Computed values

At the r2SCAN+rVV10 level, oxygen-doped wurtzite Al₀.₇₅Sc₀.₂₅N (6.25% of the anion sites) with 2.08% compensating cation vacancies (fully relaxed, single Al₃₅Sc₁₂N₄₅O₃ SQS, single domain) (remark: not checked against measurements) shows a piezoelectric constant e33 of 2.05 C/m2, a piezoelectric constant e31 of -0.66 C/m2, a piezoelectric constant e15 of -0.27 C/m2 and an effective thin-film piezoelectric coefficient e31,f of -1.65 C/m2.